Calculated properties

Sr$_3$(BO$_3$)P (space group No. 194), (0001) facet by DFT (r2SCAN) (remark: may be polar) → E$_{surf}$ 0.93 J/m^2
GdCuS2 (space group P21/c), (11-1) surface by DFT (r2SCAN) → E$_{surf}$ 0.59 J/m^2